DFT results

## Pca2₁ HfO2 with Sr on 3.12% and W on 3.12% of the cation sites, fully relaxed (zero stress), one Hf30SrWO64 SQS realization, single ferroelectric domain, Voigt axes 1 ∥ long lattice vector and 3 ∥ P counted from fluorite
PBEsol results
remark: not checked against measurements
elastic constant C44: 86 GPa
elastic constant C55: 85 GPa
elastic constant C66: 125 GPa

## first transition state in the aqueous oxidation of the Ge-H bond of Ge(SiH3)2(OH)-H (a cluster model of SiGe) by H2O2, 3 further explicit waters, etchant at 1 mol/L, multistep oxidation; at this point: Ge-O forms and 3 H transfers
B3LYP-D4/C-PCM results
Ge-H distance (bond to the leaving group): 1.544 Å
magnitude of the imaginary frequency: 380 cm-1
Ge-O distance (forming bond): 2.458 Å
angle between the forming bond and the bond to the leaving group: 81 degrees